Task: estimate the PBE0 result for Mg$_{3}$SiGe$_{2}$N$_{6}$ (P31c, trigonal) (remark: doubtful: it includes the strain energy of another functional's geometry).
Answer: configurational energy relative to the ordered P31m structure containing 67% unlike pairs 2.919 meV atom⁻¹

Task: estimate the PBE+D3(BJ) result for Ga3Al3As2PSb3 (P31m) (P31m order with 33% unlike pairs) (remark: doubtful: it includes the strain energy of another functional's geometry).
Answer: configurational energy relative to the ordered P31m structure containing 67% unlike pairs 2.523 meV atom⁻¹